Simulation summary

PW6B95-D3(BJ)//ωB97X-D3(BJ) gives the reactant complex of the gas-phase abstraction Cu(iPr-amd) + OH → Cu(CH3CH(CH3)NC(CH3)NC(CH3)CH3) + H2O (doublet; iPr-amd: N,N'-diisopropylacetamidinate) (remark: not checked against measurements) an enthalpy relative to the separated reactants at 298 K of -285.7 kJ/mol.

RPBE//rev-vdW-DF2 predicts that MoO₂I₂_ads on molybdenum (321) (remark: the same calculation in rev-vdW-DF2 missed its lab check) has an energy of adsorption (negative = exothermic) of -4.81 eV and a formation energy w.r.t. Mo(s) + HI(g) + H₂O(g) + H₂(g) of -5.63 eV.